W4Sb3As3Se8 (space group #143)
functional: HSE06+D3
calculated lowest direct bandgap: 1.19 eV
ρ_calc: 7.80 g/cm³

NaLi3Mg4Sb4 (space group #215)
functional: r²SCAN+rVV10
shear modulus of elasticity: 28 GPa
Young's modulus of elasticity: 68 GPa

MnV2Se3 (space group P63/mmc), neutral Mn vacancy, Mn-rich
functional: DFT (r2SCAN)
ΔEf: 1.05 eV

sodium rhenate(VII) (NaReO4) (space group #88)
functional: DFT (r2SCAN)
ρ_calc: 5.49 g/cm³
energy relative to competing phases: -191 meV per atom
atomisation energy per atom: 5.31 eV per atom
measured: density = 5.39 g/cm³

Ta3S2 (space group #139)
functional: r²SCAN+D4
formation energy from the elements: -0.75 eV per atom

SrLaPt2 (space group Amm2)
functional: DFT (r2SCAN)
ρ_calc: 9.97 g/cm³
energy relative to competing phases: 34 meV per atom
atomisation energy per atom: 5.35 eV per atom
D(EF): 0.54 per eV per atom

Ge7Si (space group P-43m)
functional: DFT (r2SCAN)
atomic volume: 22.4 Å^3/atom

ScZrCoAl3 (space group #164)
functional: DFT (r2SCAN)
shear modulus of elasticity: 91 GPa
Young's modulus of elasticity: 216 GPa

ThNbC2 (space group #62)
functional: DFT (r2SCAN)
formation energy from the elements: -0.55 eV per atom

Hf2TaMoC4 (space group #194)
functional: DFT (r2SCAN)
formation energy from the elements: -0.78 eV per atom

Cu2Ga (space group #160)
functional: DFT (r2SCAN)
ρ_calc: 8.59 g/cm³
energy relative to competing phases: 19 meV per atom
atomisation energy per atom: 3.64 eV per atom
D(EF): 0.17 per eV per atom

KNaIn2S4 (space group #166)
functional: DFT (r2SCAN)
magnetization M: 0.00 μB per atom